Calculated properties

Calculations on F at the Σ9 (114)[1$\bar{1}$0] symmetric tilt grain boundary in fcc Ir (0.8 solute atoms per nm²) with r2SCAN meta-GGA (remark: this method missed its lab check; a lower structure may exist) yield a most negative segregation energy among the sites, from the most stable site in bulk Ir (negative = attractive) of -1.67 eV.